Calculated properties

Formula  Symmetry  Case  Theory  Calculated bandgap energy [eV]
ordered Cd₀.₂₅Hg₀.₇₅S  Fmm2, No. 42  -  revPBE0  1.56
C₃H₅N₃O₄  Cc, No. 9  -  DD-r2SCANH  7.31
manganese(II) carbonate  P2/c, No. 13  spins 120° spiral  DFT-LDA  1.53
GeSi₂O₆  C222, No. 21  +1.6% biaxial strain in the (001) plane, other dimensions held  HSE06@PBE  6.45